Computed values

gaseous (SiMe2OMe)2O, name: 1,3-dimethoxytetramethyldisiloxane
functional: ωB97M-V//ωB97X-D3(BJ)
remark: not checked against measurements; the ion is at best metastable
adiabatic electron affinity (anion is a weakly bound complex of fragments): -0.42 eV

SiMe4 adsorbed on fluorinated α-Al2O3(0001), with 15.3 bridging F per nm², coverage 0.73 per nm², intact
functional: r2SCAN+rVV10
nearest nonbonded approach of adsorbate H to surface F: 2.55 Å

V_O in a-Ga-Zn-O (Ga:Zn = 5:1), 174-atom sample no. 2
functional: r2SCAN + transition-state theory
remark: a learned potential made the glass; not checked against measurements
log10 of the effective defect diffusivity in cm²/s at 100 °C, Fermi level at the conduction band minimum, including trapping at charge 0: -22.9
log10 of the effective defect diffusivity in cm²/s at 200 °C, Fermi level at the conduction band minimum, including trapping at charge 0: -18.2
log10 of the effective defect diffusivity in cm²/s at 300 °C, Fermi level at the conduction band minimum, including trapping at charge 0: -15.1
log10 of the effective defect diffusivity in cm²/s at 400 °C, Fermi level at the conduction band minimum, including trapping at charge 0: -13.0

V_O + N near the interface of a-HfO2 on a-In2O3, 1.3 Å into the amorphous In2O3 from interface 1
functional: TASK
remark: one site in one model; shallow levels aren't counted; includes a wider rearrangement of the stack
energetically favored charge state with the Fermi level at the top of the valence band of amorphous In2O3: 4 e
charge state of lowest formation energy at the conduction band minimum of amorphous In2O3: -1 e

Ge4Se3S in P-1, La on Ge's site, an ordered alloy, on the 2i site with 1 S + 2 Se neighbours at a mean 2.53 Å, with the pure elements as reservoirs
functional: rev-vdW-DF2 with HSE06 band edges
remark: not converged with the cell's size; not checked against measurements
defect formation energy E^f for a mid-gap Fermi level: -3.71 eV
q minimizing the formation energy E_f(q) at EF = Eg/2 above the VBM: 1 e

the gas-phase dissociative electron attachment e⁻ + PO2(OH) → PO2 + OH⁻
functional: CCSD(T)//ωB97X-D3(BJ)
remark: not checked against measurements
minimum energy thermochemically required for the reaction at 0 K: 2.76 eV

a free-standing (011) film of 6 cation layers cut from polar orthorhombic (Pca21) Hf0.5Zr0.5O2, polar axis c, Hf and Zr in alternate planes, bare
functional: r2SCAN+rVV10
remark: not checked against measurements; includes the effect of the field from its faces' net charge; it may have no barrier to the lower form; only metastable
surface excess energy per unit area relative to the parent crystal, averaged over both sides: 2.112 J/m^2
ΔE_tot w.r.t. the bulk P21/c phase: 862.1 meV per cation
energy relative to the most stable structure found for this film: 198 meV per cation

gaseous tetraethoxygermane (Ge(OEt)4), Ge atom (bonded to 4 O), isolated molecule
functional: HSE06 ΔSCF on r2SCAN+rVV10 geometries
remark: a 3p hole stands in for the 3d one
Ge 3d5/2 photoelectron peak position on a vacuum-referenced binding-energy scale calibrated with one experimental line: 37.22 eV
Ge 3d5/2 CLS relative to Ge coordinated to 4 H in an isolated GeH4 molecule: 0.37 eV

amorphous Ga-Zn-O with Ga:Zn = 2:1, Ga atom (neighbours O at 1.84, 1.88, 1.90 and 1.92 Å; nearest metal Ga at 3.02 Å; 6.54 Å from the defect) at an O vacancy (charge +1; the missing O was bonded to 3 Ga; nearest metals Ga at 1.5 Å, Ga at 2.2 Å, Ga at 2.6 Å, Zn at 3.3 Å and Ga at 3.3 Å)
functional: r2SCAN meta-GGA
remark: not checked against measurements; a learned potential made the glass; this method's Ga and In couplings were 30 to 70% too small in two measured radicals; the isotropic part lacks core polarization; this form is never the stable one in HSE06
Ga-69 isotropic HFCC: 164 MHz
gallium-69 principal hyperfine value of least magnitude: 159 MHz
principal ⁶⁹Ga HFCC (middle in magnitude): 159 MHz
gallium-69 principal hyperfine parameter A of largest magnitude: 174 MHz

silicon, F–vacancy defect pair (F_i–v_Si), charge 0, spin 1/2, about Cs symmetry, nucleus: Si with 4 Si at 2.36 Å, 5.85 Å from the atom with the most spin, mean of 2 alike
functional: DD-PBE0 on HSE06 geometries
Voronoi spin population of the atom: 0.018 electrons

GaN (wurtzite), Zn content 12.5% and Zr content 12.5% of cation sites, stress-free, one quasi-random Ga36Zn6Zr6N48 cell, uniform polarization reversal through the layered hexagonal structure
functional: HSE06 on r2SCAN+rVV10 geometries
remark: not checked against measurements
energy barrier to polarisation reversal, ΔEb: 310.8 meV per formula unit

the reaction CH2NC* → CH2* + CN* on Al/Co-terminated CoAl(110)
functional: rev-vdW-DF2
remark: this method missed its lab check; the program warned about an electronic state; the barrier may be far too high, as the path may not begin at the reactant's lowest pose
barrier height from the adsorbed reactant to the transition state: 0.68 eV

bare AlN(10-10), band of the antisymmetric C-H stretch of CH3 bonded to Si (the higher in wavenumber of 2 such; 2 modes per cell) at the reacting site after the step SiMe3(NMe2) → SiMe3* + NMe2*, 0.9 nm² cell
functional: r2SCAN+rVV10
remark: the product may have lower forms
lowest harmonic frequency in the band: 3135 1/cm
ν̃_harm of the band's highest-wavenumber component: 3154 1/cm

titanium-doped ZrO2 in the polar Pca2_1 phase, Ti on 18.8% of cation sites, stress-free, one quasi-random Zr26Ti6O64 cell, uniform polarization reversal with oxygen crossing the cation planes, through Pbcm
functional: r2SCAN+rVV10
remark: not checked against measurements
energy barrier to polarisation reversal, ΔEb: 91.1 meV per formula unit
reaction energy of polarization switching, E_final − E_initial, without dopant rearrangement: -1.2 meV per formula unit
ferroelectric polarization Ps along c, half of the total reversal 2P_s: 73.0 μC/cm2

amorphous In-Zn-O with In:Zn = 1:5, O atom (bonded to 4 Zn; 3.03 Å from the defect) at an O vacancy holding one H (charge -1; as H on metal; the missing O was bonded to 1 In and 3 Zn; nearest metals Zn at 1.8 Å, Zn at 2.2 Å, In at 2.3 Å, Zn at 2.5 Å and Zn at 3.1 Å)
functional: r2SCAN meta-GGA
remark: not checked against measurements; a learned potential made the glass; it may ionize in a larger cell; metals trap two of the electrons, and in HSE06 such forms are almost never as stable as charge +1; without the cell's charged background, about 0.2 eV higher per unit of positive charge; with the core hole its sign may differ
initial-state O 1s core-level shift (CLS) from the mean O binding energy in the defect-free film: -0.01 eV
ΔEB(O 1s, initial state) with respect to the same site in the defect-free cell: -0.02 eV

clean W(110), reaction [C4H7O]* + Mo(NtBu)2(NMe2)2 → NMe2* + [C4H7O]Mo(NtBu)2(NMe2)* (Mo(NtBu)2(NMe2)2 = bis(tert-butylimido)bis(dimethylamido)molybdenum) at a full inhibitor layer of butanal (bound by butanal → C4H7O* + ½ H2; 4.0 per nm²), 1.48 nm² cell, gas at 10 Pa
functional: transition-state theory on r2SCAN+rVV10
remark: not checked against measurements; a higher saddle may lie on the way; the product can fall back, so it assumes a further step that takes 1 s; the top may be a constrained point on the way into the layer; with estimated vibrations
log10(r_net / s⁻¹) per site at 150 °C, competing reactions neglected: -39.7
log10(r_net / s⁻¹) per site at 250 °C, competing reactions neglected: -33.4
log10(r_net / s⁻¹) per site at 350 °C, competing reactions neglected: -30.0